Calculated properties

When the reaction B-C + HF → B-F + H-C of one molecule with one B-C bond in amorphous SiBCN with 8% H (modelled as Si28B24N54C8H10) (at one 1.55 Å bond picked for a low transition state, with the attacked B bonded to 2 N and 1 C, and the leaving C to 3 B and 1 Si at angles of 93°, 99° and 105° to the bond) is calculated with r2SCAN on r2SCAN+rVV10 geometries (remark: barely checked against measurements; the glass is a bond-switching model; this glass's gap and easiest reactions may be those of defects; probably about 0.2 eV too low, to judge by coupled cluster on molecules), the ΔE‡ (relative to the separated gas molecule and glass) is 1.19 eV and the energy barrier relative to the most stable pre-reaction complex at the bond is 1.89 eV.
We ran r2SCAN+rVV10 on the reaction Si-O + H2O → Si-OH + H-O of one molecule with one Si-O bond in porous organosilica glass (SiCOH) with Me/Si = 2/3 (simulation cell: Si27C18O45H54) (single reaction site picked for a low TS: breaking bond 1.61 Å, first shell of attacked Si 4 O, first shell of leaving O 2 Si, angle at leaving atom 148°) (remark: barely checked against measurements; the glass is a bond-switching model; probably about 0.2 eV too low, to judge by coupled cluster on molecules) and found that its ΔE‡ (relative to the separated gas molecule and glass) is 0.95 eV and its energy barrier relative to the most stable pre-reaction complex at the bond is 1.34 eV.
When the reaction Si-N + H2O → Si-OH + H-N of one molecule with one Si-N bond in hydrogenated amorphous silicon nitride (SiN:H) with 20% H (modelled as Si44N62H26) (at one 1.76 Å bond picked as typical, with the attacked Si bonded to 4 N, and the leaving N to 3 Si at angles of 120° and 122° to the bond) is calculated with PBE0-D3(BJ) on r2SCAN+rVV10 geometries (remark: barely checked against measurements; the glass is a bond-switching model; probably about 0.2 eV too low, to judge by coupled cluster on molecules; the attacked bond doesn't fully break), the ΔE‡ (relative to the separated gas molecule and glass) is 1.76 eV and the energy barrier relative to the most stable pre-reaction complex at the bond is 2.13 eV.
When the reaction [C4H9S]* + Ru(tmm)(CO)3 → [C4H9S]Ru(tmm)(CO)2* + CO (Ru(tmm)(CO)3 = tricarbonyl(trimethylenemethane)ruthenium) at a full inhibitor layer of butanethiol (bound by BuSH → C4H9S* + ½ H2; 5.9 per nm²), less one molecule per cell, on Mo (110), bare (lateral cell area: 1.54 nm²) is calculated with rev-vdW-DF2//r2SCAN+rVV10 (remark: not checked against measurements; from a constrained structure, not a true saddle; the top may be a constrained point on the way into the layer), the apparent barrier (transition state vs. separated reactants) is 1.73 eV.
We ran rev-vdW-DF2//r2SCAN+rVV10 on the reaction Hf(NEtMe)4 → Hf(NEtMe)3* + NEtMe* (Hf(NEtMe)4 = tetrakis(ethylmethylamido)hafnium) at a full inhibitor layer of acetylacetone (enol) (bound by Hacac → C5H7O2* + ½ H2; 2.5 per nm²) on Ru (0001), bare (lateral cell area: 1.57 nm²) (remark: not checked against measurements; the inhibitors move aside, over an unknown barrier) and found that its apparent barrier (transition state vs. separated reactants) is 1.01 eV, its activation barrier from the adsorbed state is 2.00 eV, its change in transition-state energy on inhibition, inhibited minus uninhibited, most favourable site on each surface is 3.32 eV and its reaction energy to the adsorbed products, relative to the separated reactants is -0.87 eV.
When the reaction O-H* + Ru(EtCp)2 → O-Ru(EtCp)* + EtCpH (Ru(EtCp)2 = bis(ethylcyclopentadienyl)ruthenium) at a full inhibitor layer of butanal (bound by butanal + H* → C4H9O*; 3.0 per nm²), less one molecule per cell, on hydroxylated m-ZrO2(-111) with 4.5 bridging OH/nm² (lateral cell area: 1.33 nm²) is calculated with r2SCAN+rVV10 (remark: not checked against measurements; an unconfirmed saddle), the apparent barrier (transition state vs. separated reactants) is 1.35 eV, the activation barrier from the adsorbed state is 2.49 eV and the change in transition-state energy on inhibition, inhibited minus uninhibited, most favourable site on each surface is 0.56 eV.
When the reaction O-H* + Ru(tmm)(CO)3 → O-Ru(CO)3(tmm·H)* (Ru(tmm)(CO)3 = tricarbonyl(trimethylenemethane)ruthenium) at a full inhibitor layer of butanethiol (bound by BuSH + OH* → C4H9S* + H2O; 3.1 per nm²) on OH-terminated amorphous Ta2O5 (4.7 OH nm⁻²) (lateral cell area: 1.27 nm²) is calculated with optB88-vdW//r2SCAN+rVV10 (remark: not checked against measurements; one patch of a glass that a learned potential made; the slab has a lower form), the apparent barrier (transition state vs. separated reactants) is 0.78 eV, the activation barrier from the adsorbed state is 1.63 eV, the change in transition-state energy on inhibition, inhibited minus uninhibited, most favourable site on each surface is 0.72 eV and the reaction energy to the adsorbed products, relative to the separated reactants is -0.71 eV.
When the reaction Si-CH3 + H2O → Si-OH + CH4 of one molecule with one Si-CH3 bond in low-k organosilicate glass (SiCOH) with a 1:1 CH3:Si ratio (Si22C22O33H66 supercell) (one bond chosen as representative, 1.84 Å long, coordination 3 O + 1 C at the attacked Si and 3 H + 1 Si at the leaving C, angles to the bond at that C 109°, 112°, 112°) is calculated with r2SCAN on r2SCAN+rVV10 geometries (remark: barely checked against measurements; the glass is a bond-switching model; probably about 0.2 eV too low, to judge by coupled cluster on molecules), the ΔE‡ (relative to the separated gas molecule and glass) is 1.91 eV and the energy barrier relative to the most stable pre-reaction complex at the bond is 2.05 eV.
When the reaction MoO2Cl2 → MoO2Cl* + Cl* at a full inhibitor layer of acetylacetone (enol) (bound by Hacac → C5H7O2* + ½ H2; 2.7 per nm²) on Co (0001), bare (lateral cell area: 1.47 nm²) is calculated with r2SCAN+rVV10 (remark: not checked against measurements; the top may be a constrained point on the way into the layer), the apparent barrier (transition state vs. separated reactants) is -0.18 eV.
When the reaction N-H* + Ru(tmm)(CO)3 → N-Ru(CO)3(tmm·H)* (Ru(tmm)(CO)3 = tricarbonyl(trimethylenemethane)ruthenium) at a full inhibitor layer of dichlorodimethylsilane (bound by SiMe2Cl2 + H* → SiC2H6Cl* + HCl; 2.6 per nm²), less one molecule per cell, on amorphous Si3N4 with 4.3×10¹⁴ cm⁻² NH2 and 4.3×10¹⁴ cm⁻² NH (lateral cell area: 1.16 nm²) is calculated with rev-vdW-DF2//r2SCAN+rVV10 (remark: not checked against measurements; from a constrained structure, not a true saddle; its edge-sharing tetrahedra may be unusually reactive; one patch of a glass that a learned potential made; the slab has a lower form; the true top may be higher), the apparent barrier (transition state vs. separated reactants) is 0.69 eV, the activation barrier from the adsorbed state is 1.21 eV and the change in transition-state energy on inhibition, inhibited minus uninhibited, most favourable site on each surface is 0.30 eV.
When the reaction MoO2Cl2 → MoO2Cl* + Cl* at a full inhibitor layer of butylphosphonic acid (bound by BuPO3H2 + OH* → PC4H10O3* + H2O; 3.3 per nm²), less one molecule per cell, on amorphous HfO2 with 6.7 OH per nm² (1.19 nm² cell) is calculated with HSE06-D3(BJ)//r2SCAN+rVV10 (remark: not checked against measurements; one patch of a glass that a learned potential made), the apparent barrier (transition state vs. separated reactants) is -0.93 eV, the activation barrier from the adsorbed state is 0.33 eV, the change in transition-state energy on inhibition, inhibited minus uninhibited, most favourable site on each surface is 0.91 eV and the reaction energy to the adsorbed products, relative to the separated reactants is -1.33 eV.
We ran r2SCAN+rVV10 on the reaction MoOF4 → MoOF3* + F* (with one of the surface's OH pulled off it and onto the Mo) on amorphous Al2O3 with 7.2 OH per nm² (1.11 nm² cell) (remark: this method missed its lab check on barriers; one patch of a glass that a learned potential made; the slab has a lower form) and found that its apparent barrier (transition state vs. separated reactants) is -0.69 eV.
When the reaction [C2H3O2]* + Mo(MeCp)(CO)2(NO) → [C2H3O2]Mo(MeCp)(CO)(NO)* + CO (Mo(MeCp)(CO)2(NO) = dicarbonyl(methylcyclopentadienyl)(nitrosyl)molybdenum) at a full inhibitor layer of acetic acid (bound by AcOH → C2H3O2* + ½ H2; 5.6 per nm²) on clean TiN(100) (lateral cell area: 1.78 nm²) is calculated with rev-vdW-DF2//r2SCAN+rVV10 (remark: not checked against measurements; a higher saddle may lie on the way; an unconfirmed saddle; other bonds change too), the apparent barrier (transition state vs. separated reactants) is 2.01 eV.
We ran rev-vdW-DF2//r2SCAN+rVV10 on the reaction O-H* + MoCl5 → O-MoCl4* + HCl at a full inhibitor layer of 2,2,6,6-tetramethyl-3,5-heptanedione (enol) (bound by Hthd + OH* → C11H19O2* + H2O; 1.4 per nm²), less one molecule per cell, on amorphous SiO2 with 4.1 OH per nm² (1.45 nm² cell) (remark: not checked against measurements; from a constrained structure, not a true saddle; one patch of a glass that a learned potential made; the products lie above the transition state; the slab has a lower form) and found that its apparent barrier (transition state vs. separated reactants) is -0.63 eV and its change in transition-state energy on inhibition, inhibited minus uninhibited, most favourable site on each surface is -0.32 eV.
We ran r2SCAN+rVV10 on the reaction Si-O + H2O → Si-OH + H-O of one molecule with one Si-O bond in amorphous SiO_x (x = 1.5) in a supercell of composition Si44O66 (for one representative 1.63 Å Si–O bond, attacked Si coordinated by 4 O, leaving O by 2 Si, Si–O–Si angle 156°) (remark: barely checked against measurements; the glass is a bond-switching model; probably about 0.2 eV too low, to judge by coupled cluster on molecules) and found that its ΔE‡ (relative to the separated gas molecule and glass) is 1.30 eV and its energy barrier relative to the most stable pre-reaction complex at the bond is 1.77 eV.
We ran rev-vdW-DF2//r2SCAN+rVV10 on the etch step I(g) → I (on the site's own Ge), with the surface's Ge-I parted (the first reaction of I• near the Ge-Si back bond of (*Si)GeI3) on (111) surface of silicon with one H atop every top-layer Si atom (lateral cell area of 1.15 nm²) (remark: r2SCAN+rVV10 missed its lab check on barriers; a barrierless path may exist; another bond may react more easily; semilocal DFT tends to lower or remove radicals' barriers; without the halogen atom's spin-orbit coupling) and found that its energy of the transition state relative to the isolated reactants is -0.02 eV.
When the reaction Al-O + NH3 → Al-NH2 + H-O of one molecule with one Al-O bond in Zr2Al2O7 (amorphous) (for a representative 1.96 Å bond between the Al under attack (bound to 5 O) and the leaving-group O (bound to 1 Al and 2 Zr, at 102° and 139° to the bond)) is calculated with r2SCAN on r2SCAN+rVV10 geometries (remark: barely checked against measurements; a learned potential made the glass; other bonds change too; probably about 0.2 eV too low, to judge by coupled cluster on molecules; the search is unsure in glasses with a metal; the attacked bond doesn't fully break), the ΔE‡ (relative to the separated gas molecule and glass) is 2.73 eV and the energy barrier relative to the most stable pre-reaction complex at the bond is 1.27 eV.
We ran r2SCAN+rVV10 on the reaction Hf(NEtMe)4 → Hf(NEtMe)3* + NEtMe* (Hf(NEtMe)4 = tetrakis(ethylmethylamido)hafnium) at a full inhibitor layer of ethanol (bound by EtOH → C2H5O* + ½ H2; 4.7 per nm²) on bare Cu(111) (1.48 nm² cell) (remark: not checked against measurements; from a constrained structure, not a true saddle; the inhibitors move aside, over an unknown barrier) and found that its apparent barrier (transition state vs. separated reactants) is 0.44 eV, its activation barrier from the adsorbed state is 1.17 eV and its change in transition-state energy on inhibition, inhibited minus uninhibited, most favourable site on each surface is 1.95 eV.
When the reaction Ru(cymene)(chd) → Ru(chd)* + cymene* (Ru(cymene)(chd) = (1,3-cyclohexadiene)(p-cymene)ruthenium) on bare C54-TiSi2(001) (1.57 nm² cell) is calculated with optB88-vdW//r2SCAN+rVV10 (remark: r2SCAN+rVV10 missed its lab check on barriers; a higher saddle may lie on the way; a lower path may exist; its electronic state is in doubt; other bonds change too; the saddle covers only part of the step; the saddle may be that of another motion; the slab has a lower form), the apparent barrier (transition state vs. separated reactants) is -2.18 eV.
When the reaction Mo(PhEt)2 → C16H19Mo* + H* (by C-H scission; Mo(PhEt)2 = bis(ethylbenzene)molybdenum) at a full inhibitor layer of ethanol (bound by EtOH → C2H5O* + ½ H2; 6.7 per nm²) on W (110), bare (lateral cell area: 1.48 nm²) is calculated with optB88-vdW//r2SCAN+rVV10 (remark: not checked against measurements; an unconfirmed saddle), the apparent barrier (transition state vs. separated reactants) is 1.76 eV, the activation barrier from the adsorbed state is 2.71 eV and the change in transition-state energy on inhibition, inhibited minus uninhibited, most favourable site on each surface is 4.65 eV.
When the reaction Si-Si + H2O → Si-OH + H-Si of one molecule with one Si-Si bond in hydrogenated amorphous SiC with 42 atomic percent hydrogen (simulated as Si40C44H60) (at one 2.49 Å bond picked for a low product, with the attacked Si bonded to 1 H, 2 C and 1 Si, and the leaving Si to 3 C and 1 Si at angles of 98°, 107° and 135° to the bond) is calculated with r2SCAN+rVV10 (remark: barely checked against measurements; the glass is a bond-switching model; probably about 0.2 eV too low, to judge by coupled cluster on molecules), the ΔE‡ (relative to the separated gas molecule and glass) is 1.62 eV and the energy barrier relative to the most stable pre-reaction complex at the bond is 1.91 eV.
We ran r2SCAN+rVV10 on the reaction [C4H12NSi]H* + MoO2Cl2 → [C4H12NSi]MoO2Cl* + HCl at a full inhibitor layer of bis(dimethylamino)dimethylsilane (bound by SiMe2(NMe2)2 + 2 H* → SiC4H13N* + C2H7N; 2.0 per nm²) on W native oxide, modeled as a-WO3 with 4.1 OH/nm² (lateral cell area: 1.46 nm²) (remark: not checked against measurements; from a constrained structure, not a true saddle; one patch of a glass that a learned potential made; other bonds change too; the reference layer relaxed to a lower form) and found that its apparent barrier (transition state vs. separated reactants) is 0.03 eV and its activation barrier from the adsorbed state is 0.91 eV.
When the reaction Si-O + HF → Si-F + H-O of one molecule with one Si-O bond in carbon-doped oxide (SiCOH) with one CH3 for every three Si (amorphous Si30C10O55H30 model) (single reaction site picked for a low TS: breaking bond 1.63 Å, first shell of attacked Si 4 O, first shell of leaving O 2 Si, angle at leaving atom 127°) is calculated with rev-vdW-DF2 on r2SCAN+rVV10 geometries (remark: barely checked against measurements; the glass is a bond-switching model; probably about 0.2 eV too low, to judge by coupled cluster on molecules), the ΔE‡ (relative to the separated gas molecule and glass) is 0.61 eV and the energy barrier relative to the most stable pre-reaction complex at the bond is 1.13 eV.
When the reaction Si-N + HCl → Si-Cl + H-N of one molecule with one Si-N bond in amorphous SiOCN with 11 at.% H (Si40O40N18C10H14 model) (one site selected as typical, initial bond length 1.81 Å, attacked Si linked to 2 O and 2 N, leaving-group N to 3 Si at 106° and 127° to the bond being broken) is calculated with r2SCAN on r2SCAN+rVV10 geometries (remark: barely checked against measurements; the glass is a bond-switching model; probably about 0.2 eV too low, to judge by coupled cluster on molecules), the ΔE‡ (relative to the separated gas molecule and glass) is 1.73 eV and the energy barrier relative to the most stable pre-reaction complex at the bond is 1.50 eV.